Simulation summary

Crystal	Space group	System	Theory	Result
Sn4S5SeTe2	Pm, no. 6	P(S) defect (site 3 of 5), 1 out of 10	r2SCAN+D3(BJ)	lattice constant a 6.511 Å; lattice constant b 3.762 Å; lattice constant c 12.57 Å; mean distance from the doped site to its 3 nearest neighbours 2.564 Å; change in volume per atom 0.016 %
Ge3PO4F3	P1, no. 1	-	PBEsol	lattice constant a 4.565 Å; lattice constant b 6.872 Å; lattice constant c 6.951 Å
hexagonal zinc sulfide	-	vanadium replacing Zn, 1 out of 24	r2SCAN	lattice constant a 3.817 Å; lattice constant c 6.239 Å; mean distance from the doped site to its 4 nearest neighbours 2.396 Å; change in volume per atom 0.490 %
Ta2Nb10Sn3As	Pmmm	Sb substituting for Sn (next to 12 Nb), 1 in 6	r2SCAN	lattice constant a 5.243 Å; lattice constant b 5.281 Å; lattice constant c 10.50 Å; mean distance from the doped site to its 12 nearest neighbours 2.957 Å; change in volume per atom -0.168 %